| Formula | Case | Theory | Remark | Stable charge across the gap of monolayer MoS2 [e] |
|---|---|---|---|---|
| an O vacancy near the interface of amorphous Al2O3 on monolayer MoS2 | 5.2 Å into the amorphous Al2O3 from interface 1, at a site bonded to 3 Al | r²SCAN+rVV10 | one site in one model; shallow levels aren't counted; a lower structure may be missing | 2 |
| an O dangling bond (backed by two Hf) with added H near the interface of amorphous HfO2 on monolayer MoS2 | 1.5 Å into the amorphous HfO2 from interface 2 | HSE06+D3(BJ) | one site in one model; shallow levels aren't counted; a lower structure may be missing | 0.00 |